Cu6AlSn in Pmm2 was studied in DFT (PBE) (remark: doubtful), where its energy of mixing ΔE_mix (reference states: Cu₃Sn and Cu₃Al, both in space group Pmmn) equals 13.91 meV/atom.